Simulation summary

Formula, Space group, Case, expt., Functional, Calculated E_g [eV]
ordered BeTe0.25S0.75, Pm, -, -, r²SCANh, 2.59
HgLi2SiSSe3, Cm, -, -, HSE06, 2.25
LaTlF4, P4/mmm, -, -, HSE06, 5.04
L12 Ni3Mn, -, +2% uniaxial strain parallel to [001], "unstrained Ni3Mn (ordered fcc, Pm-3m): band gap 0 eV (metallic, no gap)", HSE06, 0.00
TaNb3, P4/nmm, on the lattice of TaW3, -, r2SCAN, 0.00
GaAlIn2Te4, Cm, -, -, HSE06, 0.88
Cd3ZnS3Se, P3m1, -, -, HSE06, 1.80
CdPb6Se7, I4/mmm, -, -, HSE06, 0.95
ZnAgAu2Y2Mg2, P-4m2, -, -, r2SCAN, 0.00
Ga2PdCuTi2, P-6m2, -, -, SCAN, 0.00
RbK3Cs4Te4, P-43m, -, -, evGW@r²SCAN, 3.69
defect chalcopyrite CdGa2Te4, I-4, on the lattice of MgGa2Te4, -, revPBE0, 2.61